Calculated properties

When a Zn atom (neighbours O at 1.96, 1.97, 2.03, 2.09 and 2.35 Å; nearest metal Zn at 2.95 Å; 2.41 Å from the defect) at interstitial H (charge +1; as a hydroxyl; nearest metals Zn at 2.2 Å, Zn at 2.4 Å, Zn at 2.5 Å, In at 2.6 Å and In at 2.7 Å) in amorphous In-Zn-O with In:Zn = 1:1 is calculated with LAK on r2SCAN geometries (remark: such values missed their lab check; a learned potential made the glass; includes a lasting rearrangement of the glass), the quadrupole coupling C_Q of ⁶⁷Zn is 25.4 MHz and the field-gradient asymmetry η is 0.36.